GaN (wurtzite), Mg content 25% and Nb content 12.5% of cation sites, cell and ions relaxed to zero stress, single Ga₃₀Mg₁₂Nb₆N₄₈ SQS cell | r2SCAN (remark: the same calculation in HSE06 missed its lab check) | computed energy gap (counting any defect levels) 1.57 eV
gaseous CH2FCHF, name: 1,2-difluoroethyl radical | B2GP-PLYP-D3(BJ)//ωB97X-D3(BJ) | adiabatic ionization energy (AIE) 8.51 eV
a free-standing (-111) film of 6 cation layers cut from monoclinic (P21/c) HfO2, 2×1 cell, bare | r²SCAN+rVV10 (remark: not checked against measurements; the k-mesh can miss a band edge) | EA (bulk band edge, mean of both faces) 2.73 eV
dried a-SiO₂ with strained, exposed Si atoms and 1.4 free OH groups per nm², C atom (in C6H10; bonded to 2 H and 2 C; one of 2 alike) of reacted 3-hexyne (inserted into a surface Si-O bond), surface coverage 0.69 nm⁻² | HSE06 ΔSCF on r²SCAN+rVV10 geometries (remark: not checked against measurements; one small patch, and a learned potential made the glass; the surface is metastable, as it has a lower form; other products may be lower) | core-level C 1s binding-energy shift (relative to C bonded to 2 H and 2 C in gaseous hexyne) -0.64 eV